DFT results

| Formula | Space group | Theory | Compression modulus [GPa] |
|---|---|---|---|
| Ir₂Ni₃Pt₂ | C2/m, monoclinic | r2SCAN | 255 |
| Ag₂La₈Rh | C2/m, monoclinic | r2SCAN | 35 |
| V3Ni4Pt | I4/mmm | r2SCAN | 228 |
| Sr2La2Cu3FeO10 | Pbam | r²SCAN+U | 146 |